Calculated properties

When CaNiN (calcium nickel nitride) in #131 (J ⟂ [11̄0] within the (111) surface plane, single crystal, Fuchs-Sondheimer-type diffuse surfaces with p = 0) is calculated with r²SCAN + a Boltzmann size-effect model (remark: not checked against measurements; its bulk resistivity comes from a calculation that missed its lab check), the thin-film resistivity at 295 K (5 nm thick) is 546 μΩ cm, the thin-film resistivity at 295 K (10 nm thick) is 337 μΩ cm and the thin-film resistivity at 295 K (20 nm thick) is 221 μΩ cm.
We ran ωB97M-V//ωB97X-D3(BJ) on the gas-phase dissociative ionization e⁻ + InMe2(nPr) → InMe(nPr) + CH3⁺ + 2 e⁻ (remark: not checked against measurements) and found that its thermochemical threshold energy at 0 K is 12.47 eV.
We ran r²SCAN ΔSCF on r²SCAN+rVV10 geometries on a Cl atom (in ClF, which has no bond to the surface; bonded to F) of reacted ClF3 (split into ClF (with no bond to the surface) and 2 × F (on Hf)) on amorphous HfO2 with 6.7 OH per nm² (coverage 0.84 per nm²) (remark: not checked against measurements; one small patch, and a learned potential made the glass; other products may be lower; less sure, as electrons probably drifted into a level that the hole pulls down) and found that its core-level Cl 2p3/2 binding-energy shift (relative to Cl bonded to 3 F in gaseous ClF3) is -7.55 eV and its final-state (screening) part of the Cl 2p3/2 shift (relative to Cl bonded to 3 F in gaseous ClF3) is -1.87 eV.
When the Σ5 (310)[001] symmetric tilt grain boundary in rock-salt MgO is calculated with HSE06 (remark: from thin grains and few k-points, so it can be tenths of an eV off), the calculated band gap is 5.11 eV, the highest occupied level relative to the bulk valence band maximum is 0.01 eV and the lowest empty level relative to the bulk conduction band minimum is -1.43 eV.
We ran harmonic transition-state theory on r²SCAN+rVV10//rev-vdW-DF2 on the reaction CCHCHC(CH)CHC* → CCHCHC(C)CHC* + H* on Rh(111) (remark: the same calculation in rev-vdW-DF2 missed its lab check on barriers; the slab's lower magnetic state isn't used) and found that its log10 of the forward rate constant in s⁻¹ (200 °C) is 10.0, its log10 of the forward rate constant in s⁻¹ (300 °C) is 10.7, its log10 of the forward rate constant in s⁻¹ (400 °C) is 11.1 and its log10 of the backward rate constant in s⁻¹ (300 °C, per site at unit coverages) is 7.8.
We ran r2SCAN on oxygen vacancy near the a-HfO₂/a-Al₂O₃ interface (at a depth of 1.7 Å in amorphous HfO₂ from interface 2, with 1 Al and 2 Hf nearest neighbors) (remark: one site in one model; includes a wider rearrangement of the stack; the carrier is trapped on other atoms nearby; not converged with the cell's size; the same calculation in HSE06 missed its lab check) and found that its effective correlation energy U (charge 0) is -0.16 eV.
We ran r²SCAN+rVV10 on a lone W adatom on the In-alloyed Mo(110) surface, with In in 25% of top-layer sites (remark: the added element's arrangement is assumed) and found that its energy change on exchange with a surface atom is -1.741 eV.
We ran DD-RSH-CAM on Cl in an interstitial position (Clᵢ) in ζ-niobium pentoxide (remark: a lower state may be missing; this method missed its lab check) and found that its transition level above valence band (+1/-1) is 3.34 eV and its transition level below conduction band (+1/-1) is 1.63 eV.
We ran r²SCAN molecular dynamics on one impact of a neutral 25 eV Ar atom on clean Si(100)-p(2×2) asymmetric-dimer surface after addition of 10.2 Cl/nm² (incident along the normal, aimed at a point 0.1 Å from the highest Si atom, on a line that passes 1.85 Å from Cl 1.0 Å above the top and 0.10 Å from Si at the top, slab at 0 K, depths below the host's highest atom, negative above it) (remark: one trajectory, not a mean) and found that its distance from the projectile to its nearest atom (at 53 fs) is 2.48 Å, its distance from the projectile to its nearest atom (at 77.9 fs) is 2.87 Å, its distance from the projectile to its nearest atom (at 101.9 fs) is 3.32 Å and its distance from the projectile to its nearest atom (at 125.9 fs) is 3.94 Å.
We ran r2SCAN on Th at the coincidence interface of Ir(111) with bcc Ta(110) (substituting on the most compressed Ir site, one solute atom per 0.77 nm², matched at 6:5 surface cells, rotated by 19.5°, Ta strained by 0.8% and -1.3%) (remark: not checked against measurements; an idealized interface, with no sites tried inside the Ta) and found that its segregation energy from a substitutional site in bulk Ir (negative if bound) is -0.55 eV.
We ran ωB97M-V/SMD//B3LYP-D4 on the first transition state in the aqueous cleavage of the Al-O bond of [Al(OH)3-OSi(OH)3]⁻ (a cluster model of a silicate of Al) by F⁻ (3 further explicit waters, etchant at 1 mol/L, a path on which the metal first binds the new group; at this point: Al-F forms) (remark: continuum solvation is poor at so high a charge) and found that its Al-O Wiberg bond order (bond to the leaving group) is 0.54, its intrinsic atomic orbital charge on the central Al is 1.45 e, its intrinsic atomic orbital charge on the leaving O is -1.08 e and its Al-F Wiberg bond order (forming bond) is 0.19.
When the reaction [C2H3O2]* + MoCl5 → Cl* + [C2H3O2]MoCl4* at a full inhibitor layer of acetic acid (bound by AcOH → C2H3O2* + ½ H2; 6.8 per nm²), less one molecule per cell, on bare Co(0001) (1.47 nm² cell) is calculated with r²SCAN+rVV10 (remark: not checked against measurements; from a constrained structure, not a true saddle; the top may be a constrained point on the way into the layer), the transition-state energy (relative to the separated reactants) is -1.67 eV.